Computed values

Au3 Cu5 (Cmmm, no. 65), at 3 GPa
functional: PBEsol
lowest zone-center optical phonon frequency (negative if imaginary): 66.17 1/cm

Ga1 Ir1 Pd1 Zn1 (F-43m, no. 216)
functional: r²SCAN+rVV10
mean atomic volume: 13.7 Å^3/atom

NbMoNiAl (F-43m)
functional: HSE06
ν_H: 0.306
speed of sound (longitudinal, polycrystalline): 6.279 km s⁻¹
polycrystalline shear wave velocity: 3.322 km s⁻¹
θ_D from the mean sound velocity: 452.3 K

Ca1 Se1 Sn1 Te1 (Pmm2, no. 25), on the lattice of SrSnSeTe
functional: PBEsol
theoretical energy band gap: 0.34 eV

Bi1 Cl3 F1 Rb1 (Cm, no. 8)
functional: HSE06
remark: without LO-TO splitting
highest-frequency Γ mode without LO–TO splitting: 272 1/cm

MgBeSe2 (I-42d)
functional: SG4
heat of formation: -0.92 eV/atom

Cu1 Fe1 Pd2 (Fmmm, no. 69)
functional: MACE-MPA-0 (machine-learned potential)
mean atomic volume: 13.9 Å^3/atom

Ba3 Fe2 Pb1 S9 (P-3m1, no. 164)
functional: HSE06
magnetic moment per atom: 0.40 μB per atom

ordered Ge0.5Sn0.5Se (P4/mmm, no. 123)
functional: SevenNet-l3i5 (machine-learned potential)
lowest zone-center optical phonon frequency (negative if imaginary): -88.10 1/cm

ordered ZnSe0.375Te0.625 (P3m1, no. 156)
functional: PBEsol
elastic modulus C13: 30.81 GPa
elastic modulus C33: 107.2 GPa
elastic modulus C44: 20.41 GPa
ν_H: 0.302
speed of sound (longitudinal, polycrystalline): 3.937 km s⁻¹
polycrystalline shear wave velocity: 2.096 km s⁻¹

Al3 Cu1 Ru2 (Amm2, no. 38)
functional: PET-OMat-S (machine-learned potential)
remark: doubtful: it relaxed to a cell whose proportions differ from the given one's by over 8%
G_VRH: 56.08 GPa
Hill Young's modulus E_H: 150.2 GPa
ν_H: 0.339
speed of sound (longitudinal, polycrystalline): 5.760 km s⁻¹
polycrystalline shear wave velocity: 2.843 km s⁻¹
θ_D from the mean sound velocity: 395.9 K

Ba4 P1 Pt1 (P2/m, no. 10), +0.5% biaxial strain in the (010) plane
functional: LDA
electronic DOS in a window of about ±0.2 eV centered on the Fermi energy: 0.697 states/eV per atom

Cl6 Cs1 Ir1 Na1 Rb1 (F-43m, no. 216)
functional: LDA
birefringence (n_e − n_o): 0.000

C1 N2 Ti3 (P-3m1, no. 164)
functional: PBEsol
remark: without LO-TO splitting
highest-frequency Γ mode without LO–TO splitting: 665 1/cm

H2 Hf1 Se1 (I4mm, no. 107)
functional: RPA@r²SCAN
heat of formation: -0.75 eV/atom

Mo8 Ta1 (I4/mmm, no. 139), +1.5% shear strain between [001] and [100]
functional: r2SCAN
lowest zone-center optical phonon frequency (negative if imaginary): 126.7 1/cm